Computed values

[DFT-r2SCAN] V12FeGa3 (Pmmm, #47): net moment = 0.14 μB per atom